Computed values

[r2SCAN] F2Ga2O4Si in Pnma, No. 62: stiffness matrix element C11 = 293 GPa, stiffness matrix element C12 = 87.2 GPa, stiffness matrix element C13 = 120 GPa, stiffness matrix element C22 = 246 GPa, stiffness matrix element C23 = 84.3 GPa, stiffness matrix element C33 = 236 GPa
[r2SCAN] MnFeIr4Ga2 in P4/mmm: NN Fe–Ir separation = 2.60 Å, NN Ir–Ga separation = 2.60 Å, NN Mn–Ir separation = 2.63 Å
[r2SCAN] EuH6IrTl in F-43m, No. 216: magnetisation μ0M = 0.70 T
[r2SCAN] Al2CoCr3S8 in R3m, No. 160: centre of gravity of the occupied S 3p states with respect to the top of the valence band = -4.14 eV
[r2SCAN] BaCuLaSi3 in Fmmm, No. 69: V/N = 23 A^3/atom
[r2SCAN+U] Co(VO)2(PO4)2 in P21/c: principal component of the electric field gradient at the cobalt site = 8.84 ×10²¹ V/m², ηQ(Co) = 0.97, modulus of the cobalt nuclear quadrupole coupling e²Qq/h = 89.8 MHz, max. NQR freq. (Co) = 17.3 MHz, principal component of the electric field gradient at the vanadium site = 6.71 ×10²¹ V/m², ηQ(V) = 0.23
[r2SCAN+rVV10] C11H9F3RuS in P-1, No. 2, Ru-99 Mossbauer data: Ru IS vs. Ru metal = -0.60 mm/s, Ru quadrupole coupling constant = 0.89 mm/s, principal component of the electric field gradient at the ruthenium site = 11.4 ×10²¹ V/m², ηQ(Ru) = 0.17
[r2SCAN] Ag2F8GeSr in P2/m, No. 10: principal component of the electric field gradient at the germanium site = 3.65 ×10²¹ V/m², ηQ(Ge) = 0.87, modulus of the germanium nuclear quadrupole coupling e²Qq/h = 17.3 MHz, max. NQR freq. (Ge) = 2.70 MHz
[r2SCAN] Rb3HgPd2F9 in P-3m1: magnitude of the Pd spin magnetic moment with spin-orbit coupling = 1.26 Bohr magnetons
[r2SCAN] Sc3Au4In in P4/mmm: D(EF) with spin-orbit interaction = 0.50 per eV per atom
[r2SCAN] Sb7SiZr4 in Pm, No. 6: NN Si–Sb separation = 2.75 Å, NN Zr–Si separation = 2.84 Å, Sb–Sb nearest-neighbor distance = 2.91 Å, NN Zr–Sb separation = 2.93 Å
[r2SCAN] Al8Fe4Yb in I4/mmm, No. 139: imaginary part of the dielectric constant due to interband transitions at 3 eV = 16, imaginary part of the dielectric constant due to interband transitions at 5 eV = 12